We ran r²SCAN on YScPd2Sb2 (space group Pm) and found that its minimum scandium–palladium bond distance d_min is 2.71 angstrom, its minimum palladium–antimony bond distance d_min is 2.72 angstrom and its minimum yttrium–palladium bond distance d_min is 2.81 angstrom.
We ran r²SCAN on orthorhombic LaMg₂Ir (space group No. 63) and found that its density of states at the Fermi energy including spin-orbit interaction is 0.70 per eV per atom and its E_coh (SOC) is 3.90 eV per atom.
We ran r²SCAN on monoclinic Zn₂Ga₅Al₅ (space group No. 12) and found that its Al 3p orbital occupancy per atom is 2.2 and its occupied Al 3p band centre relative to EF is -4.29 eV.
When monoclinic LiNiUSe₃ (space group No. 11) is calculated with r²SCAN, the volume per atom is 21 A^3/atom.
We ran r²SCAN on orthorhombic Mg₅In₆Sn (space group No. 71) and found that its theoretical electronic band gap Eg with SOC included is 0.00 eV.
When tetragonal Hf₄FeCo₃ (space group No. 139) is calculated with r²SCAN, the minimum hafnium–cobalt bond distance d_min is 2.73 angstrom and the minimum hafnium–iron bond distance d_min is 2.73 angstrom.
We ran r2SCAN+rVV10 on cubic LiAu₃ZrTe₄ (space group No. 215) and found that its minimum lithium–tellurium bond distance d_min is 2.72 angstrom, its minimum gold–tellurium bond distance d_min is 2.76 angstrom and its minimum zirconium–tellurium bond distance d_min is 2.78 angstrom.
When monoclinic CrSbSe₄ (space group No. 12) is calculated with HSE06, the theoretical band gap is 0.0 eV.
When orthorhombic SrAgZn₂Ge (space group No. 44) is calculated with r²SCAN, the absorption cross section per unit volume of a small sphere in water from 400 to 700 nm is 17 μm²/μm³ and the absorption cross section per unit volume of a small sphere in water from 700 to 1350 nm is 7.3 μm²/μm³.
When tetragonal Fr₄NpF₁₀ (space group No. 87) is calculated with r2SCAN+U, the fully spin-polarised energy range at the top of the valence band is 0.03 eV and the opposite-spin conduction band edge above the CBM is 0.87 eV.
We ran r²SCAN on orthorhombic Ti₂CuZn₆ (space group No. 65) and found that its Ti 3d orbital occupancy per atom is 3.2, its occupied Ti 3d band centre relative to EF is -1.24 eV, its Cu 3d orbital occupancy per atom is 9.8, its occupied Cu 3d band centre relative to EF is -3.36 eV, its Zn 3d orbital occupancy per atom is 10 and its occupied Zn 3d band centre relative to EF is -7.49 eV.
When tetragonal PdPt₇Ge₂Bi₂ (space group No. 139) is calculated with HSE06, the theoretical band gap is 0.0 eV.
When cubic TbFe₂Zn₂₀ (space group No. 227) is calculated with r²SCAN, the zz component of the Tb electric-field-gradient tensor in its principal axis system is 0.00 ×10²¹ V/m², the zz component of the Fe electric-field-gradient tensor in its principal axis system is -4.76 ×10²¹ V/m² and the asymmetry parameter of the electric field gradient at Fe is 0.00.
When monoclinic LaBi₅O₉ (space group No. 8) is calculated with r2SCAN+rVV10, the Bi 6p orbital occupancy per atom is 1.4, the bismuth 6p band centre (filled states only, valence band top at zero) is -3.96 eV, the O 2p orbital occupancy per atom is 4.9 and the oxygen 2p band centre (filled states only, valence band top at zero) is -2.73 eV.
When rhombohedral SrNi₂V₂O₈ (space group No. 148) is calculated with HSE06, the theoretical band gap is 4.2 eV.
When monoclinic Ce₂VO₂Se₂ (space group No. 12) is calculated with r²SCAN, the VB effective density of states at room temperature is 2.2e+21 per cm³, the separation of the two highest valence bands in the VBM spin channel is 0.00 eV and the separation of the valence-band edges of the two spin channels is 1.90 eV.
When rhombohedral ZrSnSe₂ (space group No. 166) is calculated with r2SCAN+rVV10, the Drude plasma energy ħΩ_p is 4.90 eV, the RMS Fermi velocity is 7.05 ×10⁵ m/s, the λ × ρ0 is 15.2 ×10⁻¹⁶ Ω m², the ωp,min is 3.80 eV, the maximum Drude plasma frequency is 5.37 eV and the electrical resistivity times electron mean free path (ρ·λ) for transport along the best axis is 13.0 ×10⁻¹⁶ Ω m².
We ran r2SCAN+U+rVV10 on trigonal RbTl₃Cr₂Cl₉ (space group No. 164) and found that its formation energy is -1.4 eV per atom.
We ran r²SCAN on orthorhombic BaAgIn₂Sn (space group No. 44) and found that its interband imaginary permittivity ε″ at 0.5 eV is 40, its interband imaginary permittivity ε″ at 0.75 eV is 28, its interband imaginary permittivity ε″ at 1 eV is 25, its interband imaginary permittivity ε″ at 1.25 eV is 22, its interband imaginary permittivity ε″ at 1.5 eV is 19 and its interband imaginary permittivity ε″ at 2 eV is 25.
When orthorhombic Ca₃ZnSi₂ (space group No. 62) is calculated with r²SCAN, the Zn 3d orbital occupancy per atom is 10, the occupied Zn 3d band centre relative to EF is -7.69 eV, the Si 3p orbital occupancy per atom is 4.3 and the occupied Si 3p band centre relative to EF is -1.74 eV.
We ran r²SCAN on SrCa8Rh2 (space group C2/m) and found that its average volume of strontium atoms by Bader partitioning is 51.4 Å^3, its average volume of calcium atoms by Bader partitioning is 28.4 Å^3 and its average volume of rhodium atoms by Bader partitioning is 62.4 Å^3.
We ran r2SCAN+rVV10 on monoclinic La₂ICl₅ (space group No. 6) and found that its ΔE_hull is 21 meV atom⁻¹, its atomisation energy per atom is 4.73 eV per atom, its crystallographic density Dx is 4.29 g/cm³ and its DFT+SOC formation energy is -2.668 eV per atom.
When tetragonal La₂Au₃ZnIn₄ (space group No. 115) is calculated with r²SCAN, the Drude plasma energy ħΩ_p is 4.65 eV, the RMS Fermi velocity is 6.58 ×10⁵ m/s, the λ × ρ0 is 15.8 ×10⁻¹⁶ Ω m², the ωp,min is 3.80 eV, the maximum Drude plasma frequency is 5.02 eV and the electrical resistivity times electron mean free path (ρ·λ) for transport along the best axis is 13.9 ×10⁻¹⁶ Ω m².
We ran r2SCAN+rVV10 on tetragonal Y₅PtTe₄ (space group No. 139) and found that its unscreened Drude ħω_p is 2.99 eV, its lowest bare plasma energy over all polarisations is 1.34 eV, its lowest plasmon energy ħω_pl is 15.40 eV, its solar absorptance at zero transmittance is 58 %, its visible light transmittance of a 10 nm film is 62 % and its hyperbolic bandwidth is 0.00 eV.
We ran r2SCAN shifted to the HSE06 gap on trigonal Pb₃Zn₃WO₆(PO₄)₂ (space group No. 150) and found that its photon energy at which the direct absorption coefficient reaches 1 μm⁻¹ is 4.57 eV, its theoretical absorption onset relative to the band gap is 0.04 eV, its photon energy at which the direct absorption coefficient reaches 10 μm⁻¹ is 4.79 eV, its α_direct at λ = 589 nm is 0.00 per μm and its ideal solar conversion efficiency of a 0.5 micron thick PV cell without phonon-assisted absorption is 0.0 %.
When monoclinic SnNbF₆ (space group No. 12) is calculated with r²SCAN, the magnetic moment per atom is 0.1 Bohr magnetons per atom.
When tetragonal Mg₃RhAg₂ (space group No. 123) is calculated with r²SCAN, the CIELAB lightness L* is 87, the a* (CIELAB colour) is 1, the CIELAB b* is 9 and the chroma (C*ab) is 9.
We ran r²SCAN on trigonal TiTaInC (space group No. 164) and found that its In 5p orbital occupancy per atom is 2.3, its occupied In 5p band centre relative to EF is -3.36 eV, its C 2p orbital occupancy per atom is 3.3 and its occupied C 2p band centre relative to EF is -4.39 eV.
When orthorhombic MoPdPt (space group No. 59) is calculated with r²SCAN, the Re εr at 633 nm wavelength is 4.7 and the Im(ε) at 633 nm is 36.
When orthorhombic SrAc₂H₈ (space group No. 71) is calculated with r2SCAN shifted to the HSE06 gap, the theoretical absorption onset relative to the band gap is 1.12 eV, the photon energy at which the direct absorption coefficient reaches 10 μm⁻¹ is 3.70 eV, the α_direct at λ = 589 nm is 0.00 per μm and the ideal solar conversion efficiency of a 0.5 micron thick PV cell without phonon-assisted absorption is 0.7 %.
Experiment gives Ba3Sb2 (phase not stated) a formation enthalpy of -733 kJ/mol. When Ba3Sb2 (space group I-42d) is calculated with r2SCAN+rVV10, the formation energy is -1.3 eV per atom.
When tetragonal Ba₂OSe (space group No. 129) is calculated with r2SCAN+rVV10, the average Ba Bader charge is 1.46 e, the average O Bader charge is -1.45 e and the average Se Bader charge is -1.46 e.